Computed values

compound; case; method; remark; result
amorphous phase of InGaZnO₄ (3 K/ps quench); "O atom (bonded to 1 In, 1 Ga and 2 Zn; 2.47 Å from the defect) at interstitial H (charge -1; as a hydroxyl; nearest metals In at 2.5 Å, Zn at 2.6 Å, In at 2.6 Å, Ga at 2.8 Å and Zn at 2.8 Å)"; LAK on r2SCAN geometries; "such values missed their lab check; a learned potential made the glass; it may ionize in a larger cell; metals trap two of the electrons, and in HSE06 such forms are almost never as stable as charge +1"; ¹⁷O C_Q 3.11 MHz
amorphous In-Ga-Zn oxide (In:Ga:Zn = 4:1:1); "O atom (bonded to 2 In, 1 Ga and 1 Zn; 2.74 Å from the defect) at an O vacancy holding two H (charge +2; as one H on metal and a hydroxyl; the missing O was bonded to 3 In and 1 Ga; nearest metals In at 2.2 Å, In at 2.2 Å, In at 2.3 Å, Ga at 2.4 Å and In at 3.1 Å)"; HSE06 on r2SCAN geometries; "such values missed their lab check; a learned potential made the glass"; ¹⁷O C_Q -2.94 MHz
amorphous In-Ga-Zn oxide (In:Ga:Zn = 4:2:3); O atom (bonded to 1 In, 1 Ga and 2 Zn at 1.84 to 2.27 Å), defect-free, quenched sample 5; HSE06 on r2SCAN geometries; "such values missed their lab check; a learned potential made the glass"; ¹⁷O C_Q -4.62 MHz
amorphous multicomponent oxide with In, Ga and Zn cations in a mole ratio of 2:2:1; "O atom (bonded to 1 In, 2 Ga and 1 Zn; to 1 In, 1 Ga and 1 Zn without the defect; 3.81 Å from the defect) at interstitial H (charge +1; as a hydroxyl; nearest metals Ga at 2.3 Å, Ga at 2.3 Å, Zn at 2.4 Å, Zn at 2.5 Å and In at 2.6 Å)"; HSE06 on r2SCAN geometries; "such values missed their lab check; a learned potential made the glass; includes a lasting rearrangement of the glass"; ¹⁷O C_Q -3.40 MHz
amorphous multicomponent oxide with In, Ga and Zn cations in a mole ratio of 5:1:6; "O atom (bonded to 2 In and 1 Zn; 3.83 Å from the defect) at interstitial H (charge -1; as H on metal; nearest metals Zn at 1.7 Å, In at 2.0 Å, In at 2.6 Å, Zn at 3.0 Å and Ga at 3.1 Å)"; r2SCAN meta-GGA; "such values missed their lab check; a learned potential made the glass; usually not the lowest form at this charge"; "¹⁷O C_Q 5.69 MHz; EFG asymmetry parameter η 0.13"
amorphous multicomponent oxide with In, Ga and Zn cations in a mole ratio of 2:1:1; "O atom (bonded to 3 In and 1 Zn; to 3 In and 1 Ga without the defect; 2.70 Å from the defect) at interstitial H (charge -1; as a hydroxyl; nearest metals Ga at 2.5 Å, Ga at 2.6 Å, In at 2.7 Å, In at 2.7 Å and In at 2.8 Å)"; HSE06 on r2SCAN geometries; "such values missed their lab check; a learned potential made the glass; metals trap two of the electrons, and in HSE06 such forms are almost never as stable as charge +1; includes a lasting rearrangement of the glass"; ¹⁷O C_Q -1.46 MHz
amorphous oxide of In and Zn in the atomic ratio 1:3; O atom (bonded to 4 Zn at 1.92 to 2.04 Å), defect-free quenched configuration #1; HSE06 on r2SCAN geometries; "such values missed their lab check; a learned potential made the glass"; ¹⁷O C_Q -1.52 MHz